DFT results

crystal, symmetry, case, theory, computed smallest direct gap [eV]
ordered Ba₀.₅Ca₀.₅Sb₂O₆, No. 162, -, PBE0@PBE, 5.585
GeTaVS₆, -, freestanding sheet, HSE, 0.647